1. LiGaSi2O6 in C2: r2SCAN meta-GGA formation energy per atom -2.70 eV/atom
2. Lu3ThSn2C2 in P3m1: GGA-PBEsol formation energy per atom -0.58 eV/atom
3. barium tetrafluoroborate in C2/m, #12: r²SCAN+rVV10 formation energy per atom -3.54 eV/atom
4. rock-salt TiN in Fm-3m: r2SCAN meta-GGA formation energy per atom -1.92 eV/atom; vs experimental value: formation enthalpy -338 kJ/mol, or -1.75 eV/atom (cubic, 298 K)
5. CoPtCu2Au7O2 in P3m1, #156: r²SCAN+rVV10 formation energy per atom -0.31 eV/atom
6. RbAsH2 in Amm2: r2SCAN meta-GGA formation energy per atom -0.29 eV/atom
7. GaIBr2Cl2 in P2/c: rev-vdW-DF2 formation energy per atom -0.67 eV/atom
8. Nb6PbBi in Pm-3, #200: r2SCAN meta-GGA formation energy per atom -0.01 eV/atom